We ran WC on Y4CS2 in Cmmm, No. 65 and found that its density of states within about 0.2 eV of the Fermi level is 0.561 states/eV per atom.
When TiAgCu4 in F-43m, No. 216 (strained +4.5% in shear between [001] and [110]) is calculated with LDA, the density of states within about 0.2 eV of the Fermi level is 0.687 states/eV per atom.